HfGeSe4 (space group I41/a) by SCAN+rVV10 -> density of states within about 0.4 eV of the Fermi level 0.239 states/eV per atom
monoclinic CaMo2O5 (space group P21/m, no. 11), ε_biax = +1.5% in the (100) plane by DFT-LDA -> density of states within about 0.4 eV of the Fermi level 0.441 states/eV per atom